## tungsten trioxide (WO3) [P-421m, no. 113], biaxially strained by +2.4% in the (001) plane
r²SCAN results
E_strain: 5.816 meV atom⁻¹
mean biaxial stress (tension positive): 2.246 GPa

## gamma-SnF2 [P41212], -1% biaxial strain in the (001) plane
GGA-PBEsol results
E_strain: 0.984 meV atom⁻¹
mean biaxial stress (tension positive): -0.446 GPa

## PZT 50/50 (Pb2ZrTiO6) [Pmm2, no. 25], biaxially strained by +0.8% in the (001) plane
SevenNet-l3i5+D3(BJ) (machine-learned potential) results
E_strain: -0.590 meV atom⁻¹
mean biaxial stress (tension positive): 0.387 GPa

## gallium aluminum phosphide GaAlP2 [Cm, no. 8], under uniaxial strain of -1.2% in the [010] direction
SevenNet-l3i5 (machine-learned potential) results
E_strain: 1.056 meV atom⁻¹
uniaxial stress (tension positive): -1.346 GPa

## LaCuOSe [P4/nmm], -2.4% biaxial strain in the (001) plane
r2SCAN+D3(BJ) results
E_strain: 11.07 meV atom⁻¹
mean biaxial stress (tension positive): -4.144 GPa

## zinc blende ZnS, biaxially strained by -0.5% in the (111) plane
PET-OMat-S (machine-learned potential) results
E_strain: 0.444 meV atom⁻¹
mean biaxial stress (tension positive): -0.731 GPa

## lead zirconium titanium oxide Pb3ZrTi2O9 [Pmm2, no. 25], biaxially strained by -1.5% in the (010) plane
PET-OMat-S+D3(BJ) (machine-learned potential) results
E_strain: 3.277 meV atom⁻¹
mean biaxial stress (tension positive): -2.731 GPa

## zirconium trisulfide (ZrS3) [P21/m, no. 11], biaxially strained by +2% in the (001) plane
r2SCAN+D3(BJ) results
E_strain: 7.414 meV atom⁻¹
mean biaxial stress (tension positive): 2.767 GPa